DFT results

Task: estimate the HSE06 ΔSCF on r2SCAN+rVV10 geometries result for a C atom (bonded to O and 2 C) of intact adsorbed acetylacetone (enol) on Al$_{2}$O$_{3}$ (amorphous, bare surface) (coverage 0.90 per nm²) (remark: one small patch, and a learned potential made the glass; at best metastable, as a reacted form is lower).
Answer: C 1s binding energy (referenced to the vacuum level of the adsorbate-free surface, calibrated to one measured line) 292.38 eV

Task: estimate the HSE06 ΔSCF on r2SCAN+rVV10 geometries result for a C atom (in C3H9Si; bonded to 3 H and Si; C-Si 1.86 Å; one of 2 alike) of reacted SiMe3Cl (split into C3H9Si (on O) and Cl (on Zr)) on (001) facet of monoclinic-phase ZrO$_{2}$, fluorinated to 7.5 bridging F per nm² (coverage 0.93 per nm²) (remark: its lab check passed, but had no case like this; other products may be lower).
Answer: C 1s binding energy (referenced to the vacuum level of the adsorbate-free surface, calibrated to one measured line) 289.22 eV

Task: estimate the PBEsol ΔSCF on r2SCAN+rVV10 geometries result for a C atom (bonded to 3 F and C; C-F 1.33 to 1.37 Å, C-C 1.53 Å) of intact adsorbed hexafluoroacetylacetone (enol) on hydroxylated (001) face of monoclinic-phase HfO$_{2}$ bearing 7.6 bridging OH groups per square nanometer (coverage 0.95 per nm²) (remark: its lab check passed, but had no case like this; at best metastable, as a reacted form is lower).
Answer: C 1s binding energy (referenced to the vacuum level of the adsorbate-free surface, calibrated to one measured line) 297.02 eV

Task: estimate the HSE06 ΔSCF on r2SCAN+rVV10 geometries result for a C atom (in C5H7O2; bonded to O and 2 C; one of 2 alike) of reacted acetylacetone (enol) (split into C5H7O2 (on Zn) and H (on O)) on hydroxylated w-ZnO(10$\bar{1}$0), 3.0 OH_t + 3.0 OH_b + 3.0 H$_{2}$O per nm² (coverage 0.75 per nm²) (remark: other products may be lower; less sure, as electrons probably drifted into a level that the hole pulls down).
Answer: C 1s binding energy (referenced to the vacuum level of the adsorbate-free surface, calibrated to one measured line) 291.91 eV

Q: What does PBEsol ΔSCF on r2SCAN+rVV10 geometries give for a C atom (in C8H24N4Ta; bonded to 3 H and N; C-N 1.45 Å; one of 2 alike) of the adsorbed product of the step Ta(NMe2)5 → Ta(NMe2)4* + NMe2* on clean anatase TiO$_{2}$(101) (coverage 0.86 per nm²) (remark: its lab check passed, but had no case like this; the product may have lower forms)?
A: The C 1s binding energy (referenced to the vacuum level of the adsorbate-free surface, calibrated to one measured line) is 291.47 eV.

Q: What does r2SCAN ΔSCF on r2SCAN+rVV10 geometries give for a C atom (in C5H16NSi, which has no bond to the surface; bonded to 3 H and Si; C-Si 1.85 Å; one of 2 alike) of reacted SiMe3(NMe2) (turned into C5H16NSi (with H from the slab, with no bond to the surface)) on low quartz SiO$_{2}$(10$\bar{1}$0) with 7.6 vicinal hydroxyls per nm² (coverage 0.76 per nm²) (remark: its lab check passed, but had no case like this; other products may be lower)?
A: The C 1s binding energy (referenced to the vacuum level of the adsorbate-free surface, calibrated to one measured line) is 290.43 eV.

Q: What does RPBE ΔSCF on r2SCAN+rVV10 geometries give for a C atom (in C2H5; bonded to 3 H and C) of reacted ZnEt2 (split into C2H5Zn (on Ru) and C2H5 (on Ru)) on Ru(0001)-(2×2) with 0.25 ML of O in hcp sites (coverage 0.57 per nm²) (remark: its lab check passed, but had no case like this; other products may be lower)?
A: The C 1s binding energy (referenced to the Fermi level, calibrated to one measured line) is 284.39 eV.

Q: What does PBEsol ΔSCF on r2SCAN+rVV10 geometries give for a C atom (bonded to 3 H and Zn; one of 2 alike) of intact adsorbed ZnMe2 on bare TiN(100) (coverage 0.86 per nm²) (remark: its lab check passed, but had no case like this; the hole is probably overscreened in this small cell)?
A: The C 1s binding energy (referenced to the Fermi level, calibrated to one measured line) is 284.43 eV.

Task: estimate the r2SCAN ΔSCF on r2SCAN+rVV10 geometries result for a C atom (in CF2; bonded to 2 F, and to N of the surface) of reacted CF4 (split into CF2 (on N) and 2 × F (on Si)) on clean (0001) surface of β-Si$_{3}$N$_{4}$ (coverage 0.67 per nm²) (remark: its lab check passed, but had no case like this; the surface is metastable, as it has a lower form; other products may be lower; less sure, as electrons probably drifted into a level that the hole pulls down).
Answer: C 1s binding energy (referenced to the vacuum level of the adsorbate-free surface, calibrated to one measured line) 296.36 eV

Q: What does RPBE ΔSCF on r2SCAN+rVV10 geometries give for a C atom (bonded to 3 H and Si; one of 3 alike) of intact adsorbed SiMe3(NH2) on bare Cu(111) (coverage 1.14 per nm²) (remark: its lab check passed, but had no case like this; the hole is probably overscreened in this small cell)?
A: The C 1s binding energy (referenced to the Fermi level, calibrated to one measured line) is 284.39 eV.

Q: What does HSE06 ΔSCF on r2SCAN+rVV10 geometries give for a C atom (bonded to 3 H and N; one of 4 alike) of intact adsorbed Hf(NEtMe)4 on adsorbate-free Si(100) with buckled Si-Si dimers in a p(2×2) arrangement (coverage 0.42 per nm²) (remark: its lab check passed, but had no case like this)?
A: The C 1s binding energy (referenced to the vacuum level of the adsorbate-free surface, calibrated to one measured line) is 290.86 eV.

Task: estimate the r2SCAN ΔSCF on r2SCAN+rVV10 geometries result for a C atom (bonded to 2 F and 2 C; one of 4 alike) of intact adsorbed octafluorocyclobutane on clean AlN(10$\bar{1}$0) slab (coverage 1.08 per nm²) (remark: its lab check passed, but had no case like this; less sure, as electrons probably drifted into a level that the hole pulls down).
Answer: C 1s binding energy (referenced to the vacuum level of the adsorbate-free surface, calibrated to one measured line) 296.40 eV

Task: estimate the HSE06 ΔSCF on r2SCAN+rVV10 geometries result for a C atom (in C5H5Mg; bonded to H, 2 C and Mg; one of 5 alike) of the adsorbed product of the step O-H* + MgCp2 → O-Mg(C5H5)* + CpH on OH/H-terminated Ge(100)-(2×1) (one of each per dimer, all OH on the same side of the dimer row) (coverage 0.78 per nm²) (remark: its lab check passed, but had no case like this; the product may have lower forms).
Answer: C 1s binding energy (referenced to the vacuum level of the adsorbate-free surface, calibrated to one measured line) 288.66 eV